First-principles data

Q: What does transition-state theory on r2SCAN+rVV10 give for one Al adatom on the Ru(0001) surface biaxially compressed by 3% (remark: not checked against measurements; only a scale, as the barrier is under 3 kT)?
A: The rate per path of hopping in the easiest direction (400 °C) is 2.9e+11 s⁻¹.

Task: estimate the transition-state theory on r2SCAN+rVV10 result for a single Co adatom on 3%-biaxially-tensile-strained graphene (remark: this method missed its lab check on barriers; assumes that the spin changes freely along the path).
Answer: rate per path of hopping in the easiest direction (25 °C) 3.9e+10 s⁻¹, rate per path of hopping in the easiest direction (100 °C) 1.2e+11 s⁻¹ and rate per path of hopping in the easiest direction (250 °C) 4.7e+11 s⁻¹

Q: What does transition-state theory on r2SCAN+rVV10 give for a single Rh adatom on Au(111) (remark: this method missed its lab check on barriers; functionals disagree on its spin)?
A: The rate per path of hopping in the easiest direction (25 °C) is 4.1e+10 s⁻¹ and the rate per path of hopping in the easiest direction (100 °C) is 9.4e+10 s⁻¹.

Task: estimate the transition-state theory on PBEsol result for a single W adatom on a coherently strained Rh bilayer on a substrate of Ir(111) (remark: not checked against measurements; the added element's arrangement is assumed).
Answer: rate per path of hopping in the easiest direction (25 °C) 3100 s⁻¹, rate per path of hopping in the easiest direction (100 °C) 200000 s⁻¹, rate per path of hopping in the easiest direction (250 °C) 2.2e+07 s⁻¹ and rate per path of hopping in the easiest direction (400 °C) 3e+08 s⁻¹

Q: What does transition-state theory on PBEsol give for a single indium atom on the (100) face of palladium (remark: the same calculation in r2SCAN+rVV10 missed its lab check on barriers)?
A: The rate per path of hopping in the easiest direction (25 °C) is 21 s⁻¹, the rate per path of hopping in the easiest direction (100 °C) is 3900 s⁻¹, the rate per path of hopping in the easiest direction (250 °C) is 1.4e+06 s⁻¹ and the rate per path of hopping in the easiest direction (400 °C) is 3.9e+07 s⁻¹.

Task: estimate the transition-state theory on RPBE with r2SCAN+rVV10's prefactor result for a single bismuth atom on the (100) face of copper (remark: the same calculation in r2SCAN+rVV10 missed its lab check on barriers).
Answer: rate per path of hopping in the easiest direction (25 °C) 6300 s⁻¹, rate per path of hopping in the easiest direction (100 °C) 310000 s⁻¹, rate per path of hopping in the easiest direction (250 °C) 2.7e+07 s⁻¹ and rate per path of hopping in the easiest direction (400 °C) 3.1e+08 s⁻¹

Task: estimate the transition-state theory on PBEsol with r2SCAN+rVV10's prefactor result for one Au adatom on the Mo(110) surface biaxially compressed by 3% (remark: not checked against measurements).
Answer: rate per path of hopping in the easiest direction (25 °C) 5e+07 s⁻¹, rate per path of hopping in the easiest direction (100 °C) 3.1e+08 s⁻¹, rate per path of hopping in the easiest direction (250 °C) 2.5e+09 s⁻¹ and rate per path of hopping in the easiest direction (400 °C) 8.1e+09 s⁻¹

Q: What does transition-state theory on PBEsol with r2SCAN+rVV10's prefactor give for a single silver atom on the (100) face of rhodium (remark: the same calculation in r2SCAN+rVV10 missed its lab check on barriers)?
A: The rate per path of hopping in the easiest direction (25 °C) is 6500 s⁻¹, the rate per path of hopping in the easiest direction (100 °C) is 340000 s⁻¹, the rate per path of hopping in the easiest direction (250 °C) is 3.1e+07 s⁻¹ and the rate per path of hopping in the easiest direction (400 °C) is 3.8e+08 s⁻¹.

Task: estimate the transition-state theory on r2SCAN+rVV10 result for an adsorbed Co monomer on Al(111) stretched biaxially by 1.5% (remark: not checked against measurements; the adatom is metastable, as it's lower once it enters or rearranges the surface; functionals disagree on its spin; the prefactor is assumed, and may be tenfold off; only a scale, as the barrier is under 3 kT).
Answer: rate per path of hopping in the easiest direction (400 °C) 1e+12 s⁻¹

Q: What does transition-state theory on PBEsol with r2SCAN+rVV10's prefactor give for a single silicon atom on the (100) face of tantalum (remark: the same calculation in r2SCAN+rVV10 missed its lab check on barriers)?
A: The rate per path of hopping in the easiest direction (25 °C) is 1.8e-27 s⁻¹, the rate per path of hopping in the easiest direction (100 °C) is 1.7e-19 s⁻¹, the rate per path of hopping in the easiest direction (250 °C) is 2e-10 s⁻¹ and the rate per path of hopping in the easiest direction (400 °C) is 2.2e-05 s⁻¹.

Q: What does transition-state theory on r2SCAN+rVV10 give for an isolated Pt adatom on F-passivated Si(111) with one F per top-layer Si atom (remark: this method missed its lab check on barriers; the adatom is metastable, as it's lower once it enters or rearranges the surface; a lower route may have been missed; it lies within the top layers, so is no ordinary adatom; the saddle lies beneath the surface; an idealized termination)?
A: The rate per path of hopping in the easiest direction (25 °C) is 1500 s⁻¹, the rate per path of hopping in the easiest direction (100 °C) is 110000 s⁻¹, the rate per path of hopping in the easiest direction (250 °C) is 1.4e+07 s⁻¹ and the rate per path of hopping in the easiest direction (400 °C) is 2e+08 s⁻¹.

Task: estimate the transition-state theory on PBEsol with r2SCAN+rVV10's prefactor result for a single Mn adatom on Pt(111) under 1.5% of biaxial compression (remark: not checked against measurements).
Answer: rate per path of hopping in the easiest direction (25 °C) 7e+09 s⁻¹, rate per path of hopping in the easiest direction (100 °C) 2.3e+10 s⁻¹ and rate per path of hopping in the easiest direction (250 °C) 8.8e+10 s⁻¹